Formula  Space group  System  Functional  Remark  Result  expt.
rutile-type silica  -  -  WC  doubtful: it includes the strain energy of another functional's geometry  energy relative to the Cc structure 56.86 meV/atom  -
Ga4As3P  P-43m  -  GFN1-xTB (tight binding)  -  bulk modulus 61 GPa  -
AgMg  R-3m  -  AM05  -  density of states within about 0.2 eV of the Fermi level 0.307 states/eV per atom; Drude plasma energy (mean over directions) 8.346 eV; Drude plasma energy (in the basal plane) 8.120 eV; Drude plasma energy (along c) 8.780 eV; resistivity times mean free path, ρλ (mean over directions) 9.161 10⁻¹⁶ Ω m²; resistivity times mean free path, ρλ (in the basal plane) 9.228 10⁻¹⁶ Ω m²  -
trigonal LaGdO2S  P3m1  -  DFT-PBE  -  computed band gap 2.42 eV  -
ZrPtS2Se2  -  isolated sheet, on the lattice of ZrSnS2Se2  DFT-PBE  doubtful  electron affinity 5.20 eV  -
NiAs-type NiBi  P63/mmc  +2% uniaxial strain along [0001]  DFT (LDA)  -  density of states within about 0.2 eV of the Fermi level 0.640 states/eV per atom; mean Fermi velocity 6.145 10⁵ m/s; energy relative to the unstrained cell 2.434 meV/atom; uniaxial stress, positive in tension 1.893 GPa  -
hexagonal zinc silicon nitride  P-6m2  -  DFT (r2SCAN)  -  density of states within about 0.2 eV of the Fermi level 0.254 states/eV per atom; mean Fermi velocity 5.160 10⁵ m/s  -
GaAlAs2  Cm  -1% biaxial strain in the (001) plane  PBE0@PBE  -  computed band gap 2.31 eV  -
GeSi7  Pm  +2.4% uniaxial strain along [001], other dimensions held  B3PW91  -  computed band gap 1.26 eV  -
YSc2In3N6  Cm  +2.4% biaxial strain in the (001) plane, other dimensions held  DFT-PBE  -  energy relative to the unstrained cell 16.48 meV/atom; mean in-plane stress, positive in tension 8.010 GPa  -
Al2PAs  R3m  +3% biaxial strain in the (0001) plane  GW (G₀W₀@PBE)  -  computed smallest direct gap 2.442 eV  -
monoclinic VWS4  P21/c  at 5 GPa  DFT-PBE  -  lattice constant a 5.841 Å; lattice constant b 5.849 Å; lattice constant c 5.844 Å; density 6.043 g/cm³; mean distance to the nearest neighbour 2.390 Å  -
cubic Ti3Cu  Pm-3n  -  DFT-PBEsol  doubtful: the average over energy may be far from the value at the Fermi level itself, and can even change the other way  density of states within about 0.2 eV of the Fermi level 1.274 states/eV per atom  -
delta-tungsten mononitride  -  -  vdW-DF-cx  -  density of states within about 0.2 eV of the Fermi level 0.500 states/eV per atom; mean Fermi velocity 7.269 10⁵ m/s; energy relative to the wurtzite structure -101.7 meV/atom  -
NaLiS2  P3m1  -  PET-OMat-S (machine-learned potential)  without LO-TO splitting  highest zone-center phonon frequency 450 cm-1  -
orthorhombic BaPbZr2O6  Pmm2  +3% biaxial strain in the (001) plane  HSE06@PBE  -  computed smallest direct gap 4.542 eV  -
hexagonal manganese sulfide  P63/mmc  at 15 GPa  DFT-PBEsol  -  net magnetic moment 0.00 μB/atom  -
orthorhombic Ca3ZrSn2O9  Cmmm  -  DFT (r2SCAN)  -  mean electron effective mass 0.33 m_e  -
tetragonal Fe2Co2Ni3  I4mm  -  DFT-PBEsol  -  net magnetic moment 1.48 μB/atom  -
orthorhombic GeZr2SiO8  Cmmm  Cmm2 order with 80% unlike pairs  rigid-ion Morse (force field)  -  volume 10.8 Å³/atom  -
Sn2S3Se  -  sheet, on the lattice of Mo2S3Se  DFT-PBEsol  -  mean distance to the nearest neighbour 2.493 Å; height between the outermost atoms 6.167 Å; mean distance from the Sn site to its 6 nearest neighbours 2.599 Å  -
hexagonal TaPbSe2  P-6m2  at 1 GPa  DFT-PBE  -  density of states within about 0.2 eV of the Fermi level 0.431 states/eV per atom; mean Fermi velocity 4.943 10⁵ m/s  -
trigonal TiSiC2  P3m1  -1% uniaxial strain along [0001]  DFT (r2SCAN)  -  computed smallest direct gap 1.679 eV  -
Al4PAs3  Amm2  -  GFN1-xTB (tight binding)  -  shear modulus (Hill average) 30.46 GPa; Young's modulus (Hill average) 79.51 GPa  -
rhombohedral Zr2Nb2MoC5  R-3m  -  DFT (r2SCAN)  -  density of states within about 0.2 eV of the Fermi level 0.317 states/eV per atom  -
rhombohedral InScO3  R3c  at 10 GPa  CHGNet 0.3.0 (machine-learned potential)  -  volume 11.8 Å³/atom  -
PbSi3C4  Pmm2  -  PBE+D3(BJ)  -  computed band gap 0.76 eV  -
hexagonal MgZnO2  P-6m2  -1.5% biaxial strain in the (10-10) plane  SevenNet-l3i5+D3(BJ) (machine-learned potential)  -  energy relative to the unstrained cell 2.440 meV/atom; mean in-plane stress, positive in tension -2.319 GPa  -
CsCl-type MgAu  -  -  DFT (LDA)  without LO-TO splitting  highest zone-center phonon frequency 211 cm-1  -
tetragonal bismuth  P4/nmm  at 1.5 GPa  DFT-PBE  without LO-TO splitting  highest zone-center phonon frequency 62 cm-1  Bi (A7, R-3m) at ambient pressure: highest zone-centre phonon = 2.9 THz (A1g mode, pump-probe coherent phonon)
SiC  Pmma  -  RPBE  -  density of states within about 0.2 eV of the Fermi level 0.203 states/eV per atom; mean Fermi velocity 7.897 10⁵ m/s  -
SiCO4  C2221  -3.6% uniaxial strain along [001], other dimensions held  PBE+D3  -  hole mass (harmonic mean over directions) 1.880 m_e  -